First-principles data

Compound  Symmetry  System  Theory  Remark  Result
1,2,4-triazole adsorbed on 4H-SiC(0001), with one OH on each top Si atom  -  coverage 1.02 per nm², intact  r²SCAN+rVV10  not checked against measurements; an idealized termination  adsorption energy E_ads (negative = exothermic) -0.58 eV
amorphous InGaZnO4 with 6.9 OH per nm²  -  reaction O-H* + In(acac)3 → O-In(acac)2* + Hacac (first ligand exchange), 1.16 nm² cell  r²SCAN+rVV10  one patch of a glass that a learned potential made  change in the pre-reaction adsorption energy on including ZPE 0.00 eV; ZPE correction to the reaction energy, separated reactants → separated products 0.01 eV
Cu1 Ni1 Sb2  P-3m1  r2SCAN lattice parameters and atomic positions  LAK  -  specific Sharvin conductance, (0001) plane 0.536 ×10¹⁵ S/m²; specific Sharvin conductance, (10-10) plane 0.664 ×10¹⁵ S/m²; specific Sharvin conductance, (11-20) plane 0.672 ×10¹⁵ S/m²; specific Sharvin conductance, (10-11) plane 0.609 ×10¹⁵ S/m²
gaseous Bi(SiH3)2  -  name: bis(silyl)bismuth  ωB97M-V without VV10//ωB97X-D3(BJ)  -  permanent electric dipole moment 0.79 D